- sapphire (aluminum(III) oxide), point defect Cr(Al), charge -1, spin 2, about C1 symmetry, nucleus: O with 3 Al at 1.80 to 1.91 Å and 1 Cr at 2.02 Å, 2.02 Å from the atom with the most spin: HSE06 hybrid DFT isotropic ¹⁷O hyperfine coupling a -4.39 MHz, axial ¹⁷O hyperfine coupling b (A∥ = a + 2b) -0.46 MHz, quadrupole coupling eQVzz/h of ¹⁷O 2.20 MHz, field-gradient asymmetry η 0.86, net spin on the atom (in its Voronoi cell) 0.062 electrons, net s spin on the atom (in its PAW sphere) 0.002 electrons
- monoclinic hafnium(IV) oxide (P2_1/c), La(Hf)-F(O), charge -1, spin 1/2, on the O site with 3 Hf at a mean 2.08 Å, about C1 symmetry, nucleus: O with 4 Hf at 2.12 to 2.29 Å, 2.12 Å from the atom with the most spin: r²SCAN on HSE06 geometries (remark: this charge is never the stable one; in a test radical the isotropic part was over 25% off the all-electron value) isotropic ¹⁷O hyperfine coupling a -9.40 MHz, axial ¹⁷O hyperfine coupling b (A∥ = a + 2b) -7.01 MHz
- β-gallium sesquioxide, In(Ga)-Fe(Ga), charge 0, spin 5/2, on the Ga site with 6 O at a mean 2.00 Å and the Ga site with 6 O at a mean 2.00 Å, about C1 symmetry, nucleus: O with 2 Ga at 1.83 to 1.94 Å and 1 Fe at 1.95 Å, 1.95 Å from the atom with the most spin: DD-PBE0 on HSE06 geometries isotropic ¹⁷O hyperfine coupling a -13.6 MHz, axial ¹⁷O hyperfine coupling b (A∥ = a + 2b) -2.61 MHz, quadrupole coupling eQVzz/h of ¹⁷O 4.21 MHz, net spin on the atom (in its Voronoi cell) 0.137 electrons
- rutile TiO2 (P42/mnm), Ni on Ti's site, charge +2, spin 1, about Cs symmetry, nucleus: O with 1 Ni at 1.85 Å and 2 Ti at 1.95 to 1.98 Å, 2.79 Å from the atom with the most spin, mean of 2 alike: DD-PBE0 on HSE06 geometries (remark: a lower, rearranged state exists; the ground state is unsure) isotropic ¹⁷O hyperfine coupling a 1.98 MHz, axial ¹⁷O hyperfine coupling b (A∥ = a + 2b) 1.98 MHz, quadrupole coupling eQVzz/h of ¹⁷O -7.51 MHz, net spin on the atom (in its Voronoi cell) -0.011 electrons
- ordered Hf0.5Zr0.5O2 (Pc), Y(Hf)-W(Hf), polar orthorhombic phase, Hf and Zr in alternate (001) planes, charge 0, spin 1/2, about C1 symmetry, nucleus: O with 1 W at 2.07 Å, 2 Zr at 2.17 to 2.33 Å and 1 Hf at 2.29 Å, 2.07 Å from the atom with the most spin: HSE06 hybrid DFT isotropic ¹⁷O hyperfine coupling a 0.74 MHz, axial ¹⁷O hyperfine coupling b (A∥ = a + 2b) -4.95 MHz, quadrupole coupling eQVzz/h of ¹⁷O -2.16 MHz, field-gradient asymmetry η 0.71, net spin on the atom (in its Voronoi cell) 0.039 electrons, net p spin on the atom (in its PAW sphere) 0.011 electrons
- monoclinic zirconium(IV) oxide (P2_1/c), Nb(Zr)-Cl(O), charge -1, spin 1/2, on the O site with 3 Zr at a mean 2.09 Å, about C1 symmetry, nucleus: O with 3 Zr at 2.05 to 2.16 Å, 3.42 Å from the atom with the most spin: HSE06 hybrid DFT isotropic ¹⁷O hyperfine coupling a -4.33 MHz, axial ¹⁷O hyperfine coupling b (A∥ = a + 2b) -1.76 MHz, quadrupole coupling eQVzz/h of ¹⁷O -0.61 MHz, field-gradient asymmetry η 0.70, net spin on the atom (in its Voronoi cell) 0.018 electrons, net s spin on the atom (in its PAW sphere) 0.001 electrons
- rutile GeO2 (P42/mnm), Al on Ge's site next to a vacancy of O, charge 0, spin 1/2, about C2v symmetry, nucleus: O with 3 Ge at 1.88 to 1.91 Å, 3.28 Å from the atom with the most spin, mean of 4 alike: r²SCAN on HSE06 geometries (remark: this charge is never the stable one; in a test radical the isotropic part was over 25% off the all-electron value) isotropic ¹⁷O hyperfine coupling a -6.90 MHz, axial ¹⁷O hyperfine coupling b (A∥ = a + 2b) -1.36 MHz
- indium gallium zinc oxide (InGaZnO4) (P2/m), point defect Mn(Ga), Ga and Zn ordered in rows, charge -1, spin 5/2, about Cs symmetry, nucleus: O with 1 Mn at 2.08 Å and 3 In at 2.15 to 2.18 Å, 2.08 Å from the atom with the most spin: PBEsol on HSE06 geometries isotropic ¹⁷O hyperfine coupling a -8.08 MHz, axial ¹⁷O hyperfine coupling b (A∥ = a + 2b) -0.57 MHz, quadrupole coupling eQVzz/h of ¹⁷O 0.81 MHz, net spin on the atom (in its Voronoi cell) 0.068 electrons